DFT results

Calculations on Y6SbTe3S2 (space group C2/m) with r²SCAN+rVV10 yield an interband ε2 (3 eV) of 5.5 and an interband ε2 (5 eV) of 8.0. With r2SCAN, we obtain for ScPtSi (space group P-62m) an interband ε2 (0.5 eV) of 37, an interband ε2 (0.75 eV) of 17, an interband ε2 (1 eV) of 13, an interband ε2 (1.25 eV) of 14, an interband ε2 (1.5 eV) of 16 and an interband ε2 (2 eV) of 14.